Crystal  Symmetry  System  Theory  Remark  Result
K2Cd2F2BrCl3  #6  -  PBEsol  doubtful  hole effective mass (harmonic mean over directions) 1.248 m_0
MgWRh2  #123  tantalum incorporated on the tungsten sublattice, sublattice concentration 1/8  N12  doubtful: it includes the strain energy of another functional's geometry  substitutional energy -0.8 eV
CdSiN2(110) slab  #122  13.5 Å thick film  HSE06  -  calculated energy band gap 2.7 eV
Ag7Zn2Ga2(010) slab  #44  17.6 Å thick film  r2SCAN+SOC  -  work function 4.3 eV
CsCuSe  #63  neutral selenium vacancy defect, relative to the pure elements, supercell of 36 atoms  LDA  doubtful: it includes the strain energy of another functional's geometry  formation energy 3.4 eV
Ta2MoGe2Si4(001) slab  #5  6.6 Å thick film  HISS+SOC  doubtful: it includes the strain energy of another functional's geometry  E_surf 2.3 J m⁻²
rhombohedral LaCuO3  -  rhenium incorporated on the copper sublattice, sublattice concentration 1/8  rMS-RPBEl  doubtful: it includes the strain energy of another functional's geometry  substitutional energy -4.4 eV
ScCuGa2  #123  -  HSE06  -  density of states within about 0.4 eV of the Fermi energy 0.405 states/eV per atom
Y3NiAlS7  #173  -  PBEsol  -  highest spin magnetic moment among all atomic sites 1.141 μ_B
Zr2WTi2C5  #160  aluminum incorporated on the zirconium sublattice (site 1 of 2), sublattice concentration 1/8  r2SCAN  -  density of states within about 0.4 eV of the Fermi energy 0.214 states/eV per atom
Sc2RuBi  P4/mmm  -  HSE06  doubtful  density of states within about 0.2 eV of the Fermi energy 0.202 states/eV per atom; average Fermi velocity 9.378 10⁵ m/s
CaSnO3  R-3  Ag substituting for Ca, 1 in 8  PBEsol  -  total spin magnetic moment of the cell 1 μ_B; highest spin magnetic moment among all atomic sites 0.384 μ_B